First-principles data

AgGaSO5 (space group C2/c) by PBEsol → computed Eg^dir 1.990 eV
TaVGa (space group Imma), +0.5% biaxial strain in the (100) plane by MACE-MPA-0 (machine-learned potential) → lowest optical-branch frequency at the BZ center (negative for an imaginary mode) 83.15 1/cm
LaCu2Ga3 (space group P6/mmm), under biaxial strain of +1.6% in the (10-10) plane, other dimensions fixed by PBEsol → computed energy gap 0.00 eV
B6As (space group R-3m) by r2SCAN → directionally averaged lattice thermal conductivity κL at 300 K 138.3 W/(m K), κL perpendicular to c at 300 K 147.3 W/(m K), c-axis phonon thermal conductivity κph at T = 300 K 120.4 W/(m K), κl,avg (300 K, no isotope scattering) 149.3 W/(m K); vs experiment: thermal conductivity = 1.2 W/(cm K) (boron carbide type, rhombohedral, 300 K, crystal orientation not reported)
Cu5Pd (space group R32) by r2SCAN → lowest optical-branch frequency at the BZ center (negative for an imaginary mode) 95.08 1/cm
Hf2ZrPtS8 (space group C2/m) by WC (remark: doubtful: it includes the strain energy of another functional's geometry) → formation energy -1.22 eV/atom
Fe4Al3Ge (space group Im-3m) by PBEsol → V/N 11.4 A^3/atom
Pd2AgZn (space group Fm-3m), at a pressure of 12 GPa by HISS → V/N 14.2 A^3/atom
InGaSSe2 (space group Cc) by HSE06 → formation energy -0.69 eV/atom
CaIn2GaAl (space group I-4m2) by PET-OMAD-S (machine-learned potential) → V/N 23.9 A^3/atom
cesium hydrosulfide (CsHS) (space group P2_1/m) by HSE12 → computed Eg^dir 4.569 eV
Hg2Mg4SeTe5 (space group P3m1) by B3PW91 → computed Eg^dir 1.054 eV
In2BN2As (space group P3m1) by r2SCAN → formation energy 0.10 eV/atom
MgTiRhTl (space group F-43m) by HSE06 → computed Eg^dir 1.509 eV
TaNb2Au3 (space group P4/mmm), fixed TaNb2Rh3 cell by HISS → computed energy gap 0.00 eV
CaCu4As2 (space group R-3m), [0001]–[1-100] shear strain: +6.75% by HSE06 → density of states N(E) averaged over approximately EF ± 0.2 eV 0.100 states/eV per atom, strain energy per atom 5.090 meV/atom, σ_shear 1.577 GPa
Ba2Sr2Bi2O (space group I4/mmm) by PBEsol → V/N 33.9 A^3/atom
V3Mn (space group Cmmm) by r²SCAN+rVV10 → computed energy gap 0.00 eV
Ag2Au (space group I4/mmm), under biaxial strain of +3% in the (001) plane, other dimensions fixed by HLE17 → density of states N(E) averaged over approximately EF ± 0.2 eV 0.237 states/eV per atom, average electron speed at the Fermi level 12.75 10⁵ m/s
Cs2PdTe2 (space group Immm) by HSE06 → formation energy -0.99 eV/atom
AgBPbO4 (space group I-4) by PBEsol → formation energy -1.22 eV/atom
SnPbS4 (space group P3m1), (2,2) superlattice by HSE06+D3(BJ) → computed energy gap 1.16 eV
CdAt2 (space group R-3m), at a pressure of 1.5 GPa by HSE06+D3 → lowest optical-branch frequency at the BZ center (negative for an imaginary mode) 40.87 1/cm
Y2NS (space group R3m) by AM05 → density of states N(E) averaged over approximately EF ± 0.2 eV 0.447 states/eV per atom, average electron speed at the Fermi level 3.785 10⁵ m/s
AlSiS (space group R-3m) by rev-vdW-DF2 → computed Eg^dir 1.376 eV
CdSe (space group P42/mnm) by WC (remark: without LO-TO splitting) → highest optical phonon frequency at Γ 207 1/cm
NbPt2 (space group Immm) by PET-MAD-S 1.6 (machine-learned potential) (remark: without LO-TO splitting) → highest optical phonon frequency at Γ 190 1/cm
Ni3In (space group Pm-3m), +1.2% uniaxial strain parallel to [001] by r2SCAN → net magnetization 0.24 μ_B/atom
LiSeO3F (space group C2/m) by r²SCAN+D3(BJ) → electron band mass 0.79 m_0
WRuIr2 (space group P4/mmm) by MS-B86bl → V/N 14.2 A^3/atom
RbSiH2 (space group C2) by MACE-MPA-0 (machine-learned potential) → lowest optical-branch frequency at the BZ center (negative for an imaginary mode) 56.43 1/cm
ZnCd2Al3Bi3S3 (space group Cm) by r2SCAN (remark: without LO-TO splitting) → highest optical phonon frequency at Γ 404 1/cm